Calculations on CdInAsS in #160 with DFT-HSE06 yield a me* of 0.08 m0. Calculations on BaSrGeAs₂ in #4 with mBEEF yield a me* of 0.55 m0. With DFT-r2SCAN, we obtain for Sn2HfZrS6 in Pmc21 a me* of 0.78 m0. With SG4, we obtain for Bi₂MoO₆ in #12 (remark: doubtful) a me* of 5.50 m0. Experimentally, Si3N4 (amorphous) has an electron mass of 0.5 m_e (film, approximate value). With SOGGA, we obtain for γ-Si₃N₄ a me* of 0.38 m0. Calculations on InAl5As6 in Pm with TPSS (remark: doubtful) yield a me* of 0.32 m0. With vdW-DF-C09, we obtain for In₃Al₂GaP₆ in #8 (remark: doubtful) a me* of 0.12 m0. Calculations on SrCa₃Cu₂Sb₂ in #115 with DFT-r2SCAN (remark: doubtful: the gap is so narrow that the bands may be inverted) yield a me* of 0.16 m0. Calculations on Sr2ZnO2I2 in I4/mmm with r²SCAN+D3(BJ) yield a me* of 0.38 m0. Calculations on SrGaNbO₅ in #15 with DFT-r2SCAN yield a me* of 0.94 m0. Calculations on ordered K₀.₂Na₀.₈I in #71 with DFT-PBEsol yield a me* of 0.27 m0. With DFT-r2SCAN, we obtain for BiVO4 in Pbcn a me* of 2.06 m0. With DFT-PBEsol, we obtain for Ba₄ZrTa₂RuO₁₂ in #166 a me* of 0.91 m0. With DFT-r2SCAN, we obtain for In₂GaP₂Sb in #119 a me* of 0.05 m0. Calculations on Cs₂TiBr₅I in #107 with DFT (LDA) (remark: doubtful) yield a me* of 2.21 m0. With DFT (LDA), we obtain for CsVCl6 in F-43m (remark: doubtful) a me* of 5.36 m0.